First-principles data

When RbNa<sub>2</sub>TeH (P4/mmm, #123) is calculated with DFT-r2SCAN, the formation energy per atom is -0.71 eV/atom.
When Cd<sub>3</sub>S<sub>2</sub>Se (P31m, #157) is calculated with DFT-r2SCAN, the formation energy per atom is -0.80 eV/atom.